An interstitial O atom in orthorhombic Ti3MoIr2 [#65] was studied in r2SCAN, where its binding energy of one added O atom equals 1.80 eV, its volume that one added O atom takes up equals 9.9 Å³ and its change of the cell's net moment with one O atom added equals 0.00 μB. An interstitial O atom in rhombohedral PtB [#166] was studied in r2SCAN (remark: with the framework broken), where its binding energy of one added O atom equals 0.53 eV. Within r2SCAN, an interstitial O atom in tetragonal LaMgGeSi [#141] is found to have a binding energy of one added O atom of 5.16 eV, a volume that one added O atom takes up of -1.2 Å³ and a change of the cell's net moment with one O atom added of 0.00 μB. Within r2SCAN, an interstitial O atom in orthorhombic FeCo2B [#62] is found to have a binding energy of one added O atom of -0.15 eV, a volume that one added O atom takes up of 9.4 Å³ and a change of the cell's net moment with one O atom added of 0.56 μB. An interstitial O atom in orthorhombic MgZr2N3 [#62] was studied in r2SCAN, where its binding energy of one added O atom equals 0.28 eV, its volume that one added O atom takes up equals 12.0 Å³ and its change of the cell's net moment with one O atom added equals 0.00 μB. An interstitial O atom in orthorhombic Hg2BeTe3 [#36] was studied in r2SCAN+rVV10, where its binding energy of one added O atom equals 1.60 eV, its volume that one added O atom takes up equals 15.5 Å³ and its change of the cell's net moment with one O atom added equals 0.00 μB. Within r2SCAN, interstitial O in Sr2GeO4 [Pna21] is found to have a binding energy of one added O atom of -0.91 eV, a volume that one added O atom takes up of 9.8 Å³ and a change of the cell's net moment with one O atom added of 0.00 μB. An interstitial O atom in monoclinic Zr2V2C3 [#12] was studied in r2SCAN, where its binding energy of one added O atom equals 3.70 eV, its volume that one added O atom takes up equals -0.2 Å³ and its change of the cell's net moment with one O atom added equals 0.00 μB. An interstitial O atom in hexagonal Zr4SiC3 [#194] was studied in LDA, where its binding energy of one added O atom equals 3.76 eV, its volume that one added O atom takes up equals 6.8 Å³ and its change of the cell's net moment with one O atom added equals 0.00 μB. Within r2SCAN, an interstitial O atom in monoclinic ordered Hf1.5Zr0.5N [#12] is found to have a binding energy of one added O atom of 5.43 eV, a volume that one added O atom takes up of -1.5 Å³ and a change of the cell's net moment with one O atom added of 0.00 μB. An interstitial O atom in tetragonal ordered Hf0.2Zr0.8N [#87] was studied in r2SCAN (remark: sensitive to the k-mesh), where its binding energy of one added O atom equals 0.99 eV. Within r2SCAN, an interstitial O atom in orthorhombic Zr7Pt10 [#64] is found to have a binding energy of one added O atom of 2.63 eV, a volume that one added O atom takes up of 7.0 Å³ and a change of the cell's net moment with one O atom added of 0.00 μB.